- tetragonal barium manganese iridium arsenide (BaMnIrAs2) (space group I-4m2), (100)-oriented surface, film thickness 3.9 Å: HSE (remark: not the ground state) D(E) averaged from about 0.2 eV below to about 0.2 eV above E_F 0.145 states/eV per atom, maximum atom-resolved spin moment 4.266 μ_B
- tetragonal intermetallic NiAl2 (space group I4/mmm), (100)-oriented surface, film thickness 8.0 Å: HSE D(E) averaged from about 0.2 eV below to about 0.2 eV above E_F 0.483 states/eV per atom
- tetragonal intermetallic Pt5Zn4Ga (space group P4/mmm): rev-vdW-DF2 D(E) averaged from about 0.2 eV below to about 0.2 eV above E_F 0.234 states/eV per atom
- hexagonal zirconium copper aluminum silicide (Zr3CuAl3Si2) (space group P-62m), (10-10)-oriented surface, film thickness 17.4 Å: optB88-vdW D(E) averaged from about 0.2 eV below to about 0.2 eV above E_F 0.511 states/eV per atom
- monoclinic HfZr2STe5 (space group Cm), nanosheet, N = 2 layers: LDA D(E) averaged from about 0.2 eV below to about 0.2 eV above E_F 0.242 states/eV per atom
- monoclinic vanadium platinum sulfide (VPtS4) (space group C2/m), nanosheet, 1-layer-thick film: r2SCAN+rVV10 D(E) averaged from about 0.2 eV below to about 0.2 eV above E_F 0.219 states/eV per atom, spin polarisation in the vicinity of the Fermi level 58.54 %, maximum atom-resolved spin moment 1.108 μ_B
- MgAlB4 (space group P6/mmm), (11-20) surface, 4.5 Å film: r²SCAN D(E) averaged from about 0.2 eV below to about 0.2 eV above E_F 0.264 states/eV per atom
- tetragonal intermetallic Sc4NiCu3 (space group P4/mmm): HISS D(E) averaged from about 0.2 eV below to about 0.2 eV above E_F 0.566 states/eV per atom
- cubic intermetallic Ti3Ru (space group Fm-3m), (110)-oriented surface, film thickness 6.6 Å: BEEF-vdW D(E) averaged from about 0.2 eV below to about 0.2 eV above E_F 1.500 states/eV per atom, spin polarisation in the vicinity of the Fermi level 5.42 %, maximum atom-resolved spin moment 0.919 μ_B
- tetragonal intermetallic PdNi2Zn3 (space group P4/mmm): r²SCAN D(E) averaged from about 0.2 eV below to about 0.2 eV above E_F 0.305 states/eV per atom
- Ir8Rh, (100) film, about 8 Å thick ({110} on the underlying cubic axes), with Ni for the outermost Ir: HSE D(E) averaged from about 0.2 eV below to about 0.2 eV above E_F 0.599 states/eV per atom, spin polarisation in the vicinity of the Fermi level 2.90 %, maximum atom-resolved spin moment 1.333 μ_B
- monoclinic intermetallic Pd5Au7 (space group C2/m), (100)-oriented surface, film thickness 19.3 Å: GGA-PBEsol D(E) averaged from about 0.2 eV below to about 0.2 eV above E_F 0.575 states/eV per atom
- cubic intermetallic Ag3ZnIn8 (space group Pm-3m), (111)-oriented surface, film thickness 3.8 Å: HSE (remark: doubtful) D(E) averaged from about 0.2 eV below to about 0.2 eV above E_F 0.188 states/eV per atom
- TiNi2Cu (space group P4/mmm), (110) surface, 8.6 Å film: HSE12 D(E) averaged from about 0.2 eV below to about 0.2 eV above E_F 0.331 states/eV per atom
- monoclinic TiSiGe (space group P2/c), (001)-oriented surface, film thickness 4.2 Å: LDA D(E) averaged from about 0.2 eV below to about 0.2 eV above E_F 0.581 states/eV per atom
- trigonal SbSe2 (space group P-3m1), nanosheet, 1-layer-thick film: rVV10 D(E) averaged from about 0.2 eV below to about 0.2 eV above E_F 0.718 states/eV per atom